Simulation summary

Formula & Space group & Method & Result \\
\hline
trigonal Mn$_{6}$CN$_{2}$ & P-31m & MACE-MPA-0 (machine-learned potential) & elastic constant C44 97.66 GPa; Poisson's ratio (Hill average) 0.150; longitudinal speed of sound in a polycrystal 5.468 km/s; transverse speed of sound in a polycrystal 3.510 km/s; elastic Debye temperature 540.5 K \\
Nb2Mo2AlC3 & P63/mmc & SevenNet-l3i5 (machine-learned potential) & elastic constant C44 115.1 GPa; Poisson's ratio (Hill average) 0.293 \\
Ti2NbGe2 & P4/mbm & SevenNet-0 (machine-learned potential) & elastic constant C44 40.70 GPa; Poisson's ratio (Hill average) 0.363; longitudinal speed of sound in a polycrystal 5.348 km/s; transverse speed of sound in a polycrystal 2.483 km/s; elastic Debye temperature 327.1 K \\
tetragonal Zr$_{2}$Pt$_{2}$GaBi & I-42d & PET-OMat-S (machine-learned potential) & elastic constant C44 60.22 GPa; Poisson's ratio (Hill average) 0.302; longitudinal speed of sound in a polycrystal 4.258 km/s; transverse speed of sound in a polycrystal 2.266 km/s; elastic Debye temperature 270.3 K \\
rhombohedral InGaNAs & R3m & PET-OMat-S (machine-learned potential) & elastic constant C44 25.09 GPa; Poisson's ratio (Hill average) 0.330; Vickers hardness (empirical estimate) 4.194 GPa; longitudinal speed of sound in a polycrystal 4.365 km/s; transverse speed of sound in a polycrystal 2.199 km/s; elastic Debye temperature 271.5 K \\
tetragonal InSnBi & I4mm & PET-OMat-S (machine-learned potential) & elastic constant C44 13.10 GPa; Poisson's ratio (Hill average) 0.435; longitudinal speed of sound in a polycrystal 2.462 km/s; transverse speed of sound in a polycrystal 0.832 km/s; elastic Debye temperature 91.19 K \\
tetragonal TiNi$_{4}$P$_{2}$ & P4$_{2}$/mnm & PET-OMat-S (machine-learned potential) & elastic constant C44 91.70 GPa; Poisson's ratio (Hill average) 0.335; longitudinal speed of sound in a polycrystal 6.425 km/s; transverse speed of sound in a polycrystal 3.204 km/s; elastic Debye temperature 471.0 K \\
tetragonal Fe$_{3}$Co$_{2}$ & I4/mmm & EAM (force field) & elastic constant C44 127.0 GPa; Poisson's ratio (Hill average) 0.329; longitudinal speed of sound in a polycrystal 5.796 km/s; transverse speed of sound in a polycrystal 2.927 km/s; elastic Debye temperature 433.7 K \\
Ir2Ni3 & R-3m & PET-OMat-S (machine-learned potential) & elastic constant C44 108.9 GPa; Poisson's ratio (Hill average) 0.287; longitudinal speed of sound in a polycrystal 5.217 km/s; transverse speed of sound in a polycrystal 2.850 km/s; elastic Debye temperature 406.8 K \\
tetragonal Mo$_{2}$WPt$_{12}$ & I4/m & EAM (force field) & elastic constant C44 62.49 GPa; highest zone-centre vibration of the computed cell 169.2 cm⁻¹; energy of mixing from MoPt4 and WPt4 in the I4/m structure -0.640 meV/atom; Poisson's ratio (Hill average) 0.410; longitudinal speed of sound in a polycrystal 3.879 km/s; transverse speed of sound in a polycrystal 1.516 km/s \\
rhombohedral Pt$_{2}$PdGe$_{4}$ & R-3m & PET-MAD-S 1.6 (machine-learned potential) & elastic constant C44 38.43 GPa; Poisson's ratio (Hill average) 0.375; longitudinal speed of sound in a polycrystal 3.939 km/s; transverse speed of sound in a polycrystal 1.762 km/s; elastic Debye temperature 227.6 K \\
Ni8N & Fm-3m & GGA-PBEsol & elastic constant C44 91.98 GPa; largest spin moment on one atom 0.622 μB; Poisson's ratio (Hill average) 0.349; longitudinal speed of sound in a polycrystal 6.121 km/s; transverse speed of sound in a polycrystal 2.950 km/s; elastic Debye temperature 458.1 K \\
shandite-type Rh$_{3}$In$_{2}$S$_{2}$ & - & PET-OMat-S (machine-learned potential) & elastic constant C44 48.25 GPa; Poisson's ratio (Hill average) 0.265; longitudinal speed of sound in a polycrystal 4.784 km/s; transverse speed of sound in a polycrystal 2.706 km/s; elastic Debye temperature 340.9 K \\
rhombohedral HgInPSe & R3m & PET-OMat-S (machine-learned potential) & elastic constant C44 19.08 GPa; Poisson's ratio (Hill average) 0.302; longitudinal speed of sound in a polycrystal 3.522 km/s; transverse speed of sound in a polycrystal 1.874 km/s; elastic Debye temperature 204.4 K \\
tetragonal Mn$_{4}$Co$_{5}$Ni & P4/mmm & PET-OMat-S (machine-learned potential) & elastic constant C44 116.9 GPa; Poisson's ratio (Hill average) 0.297 \\
trigonal Au$_{3}$In$_{4}$Bi$_{3}$ & P3m1 & PET-MAD-S 1.6 (machine-learned potential) & elastic constant C44 12.37 GPa; Poisson's ratio (Hill average) 0.451; longitudinal speed of sound in a polycrystal 2.429 km/s; transverse speed of sound in a polycrystal 0.728 km/s; elastic Debye temperature 82.50 K \\